Calculated properties

a-Si$_{3}$N$_{4}$ with 4.3 NH$_{2}$/nm² and 4.3 NH/nm², reaction N-H* + Hf(MeCp)2Me2 → N-Hf(MeCp)2Me* + CH4 (Hf(MeCp)2Me2 = dimethylbis(methylcyclopentadienyl)hafnium) at a full inhibitor layer of acetic acid (bound by AcOH + NH2* → C2H3O2* + NH3; 4.3 per nm²), less one molecule per cell,, 1.16 nm² supercell, gas pressure 10 Pa
functional: transition-state theory on optB88-vdW//r2SCAN+rVV10
remark: not checked against measurements; crowded by its periodic images; its edge-sharing tetrahedra may be unusually reactive; one patch of a glass that a learned potential made; the slab has a lower form; with estimated vibrations
log10 of the surface reaction rate constant relative to the adsorbed state, k in s⁻¹, T = 250 °C: -5.9

clean Ru(0001), reaction [S]* + Ru(tmm)(CO)3 → [S]Ru(tmm)(CO)2* + CO (Ru(tmm)(CO)3 = tricarbonyl(trimethylenemethane)ruthenium) at a full inhibitor layer of benzenethiol (bound by PhSH → C6H5* + S* + ½ H2; 1.9 per nm²), 1.57 nm² supercell, gas pressure 10 Pa
functional: transition-state theory on optB88-vdW//r2SCAN+rVV10
remark: not checked against measurements; an unconfirmed saddle; with estimated vibrations
log10 of the surface reaction rate constant relative to the adsorbed state, k in s⁻¹, T = 250 °C: -0.9